- MgTiRh2 (space group Fm-3m): r²SCAN r2SCAN square-wire resistivity ρ (w = 8 nm, T = 300 K) 72.7 uOhm cm
- Sc3ZrN4 (space group #221): r²SCAN r2SCAN square-wire resistivity ρ (w = 8 nm, T = 300 K) 25.7 uOhm cm
- CaMgCu2Ge2 (space group #129): r²SCAN r2SCAN square-wire resistivity ρ (w = 8 nm, T = 300 K) 29.7 uOhm cm
- Y3SnB (space group Pm-3m): r²SCAN r2SCAN square-wire resistivity ρ (w = 8 nm, T = 300 K) 145.1 uOhm cm
- Li3Ir2 (space group #166): r²SCAN r2SCAN square-wire resistivity ρ (w = 8 nm, T = 300 K) 10.9 uOhm cm
- ZrTa2Tc2Ru (space group #65): r²SCAN r2SCAN square-wire resistivity ρ (w = 8 nm, T = 300 K) 19.2 uOhm cm
- KB6 (space group #221): r²SCAN r2SCAN square-wire resistivity ρ (w = 8 nm, T = 300 K) 28.0 uOhm cm
- rocksalt ScP (space group #225): r²SCAN r2SCAN square-wire resistivity ρ (w = 8 nm, T = 300 K) 61.9 uOhm cm
- MgCu2 (space group Fd-3m): r²SCAN r2SCAN square-wire resistivity ρ (w = 8 nm, T = 300 K) 14.8 uOhm cm
- CeMg2Si2-type BaPd2As2: r²SCAN r2SCAN square-wire resistivity ρ (w = 8 nm, T = 300 K) 37.3 uOhm cm
- CoTe2 (space group P-3m1): r²SCAN r2SCAN square-wire resistivity ρ (w = 8 nm, T = 300 K) 36.5 uOhm cm
- SrPdSb (space group #187): r²SCAN r2SCAN square-wire resistivity ρ (w = 8 nm, T = 300 K) 25.8 uOhm cm